HgI3Na (C2/m) | r2SCAN | reciprocal of the direction-averaged inverse hole effective mass: 0.672 m0
Cu2Se3Zr (C2/m) | PET-OMAD-S+D3(BJ) (machine-learned potential) | formation energy from the elements: -0.71 eV/atom
Ba3Bi2 (P-3m1) | HISS | calculated bandgap energy: 0.77 eV
N3NbTiW (P-6) | AM05 | density of states within about 0.2 eV of the Fermi energy: 0.070 states/eV per atom
RuNiGe (P4/nmm) | SevenNet-0 (machine-learned potential) | volume per atom: 13.4 Å³ per atom
L12 Pt3Sn (Pm-3m), ε_biax = +0.5% in the (111) plane | HSE06 | lowest zone-center optical phonon frequency (negative if imaginary): 91.41 cm-1
At2Cd (I-42d) | mTASK | calculated bandgap energy: 3.22 eV
Au3CuI4 (P-43m) | N12 | formation energy from the elements: 0.02 eV/atom